metamunirite (NaVO3) by at 0 K, the Pockels tensor → max. clamped EO coefficient r_ij 0.00 pm/V, clamped n³r/ε in the optimal direction (ε parallel to the applied field) 0.00 pm/V, maximum clamped electro-optic figure of merit n³r 0.00 pm/V